First-principles data

WMnB (space group P4/m); r²SCAN; magnetisation μ_0M computed with the r²SCAN functional: 0.00 T
CaMgMnBi2 (space group P-3m1); r²SCAN; magnetisation μ_0M computed with the r²SCAN functional: 0.00 T